{"formula": "isolated neutral Ti–Cs atom pair", "case": "lowest electronic state found, relative to the separate atoms", "xc": "scalar-relativistic Hartree-Fock", "remark": "not checked against measurements", "interaction energy (0.7 Å apart) [eV]": 657.4, "interaction energy (0.8 Å apart) [eV]": 423.9, "interaction energy (0.9 Å apart) [eV]": 286.0, "interaction energy (1 Å apart) [eV]": 194.5, "interaction energy (1.1 Å apart) [eV]": 131.7, "interaction energy (1.2 Å apart) [eV]": 90.20}